Simulation summary

Task: estimate the r²SCAN result for ordered LiMg0.5Cd0.5As (P-4m2, no. 115).
Answer: atomic volume 20 Å³ per atom